Co5NiGa6 in Cmmm, no. 65; r2SCAN; magnetic moment: 0.26 μ_B/atom
Pd2Ni in I4/mmm, no. 139; HSE06; magnetic moment: 0.60 μ_B/atom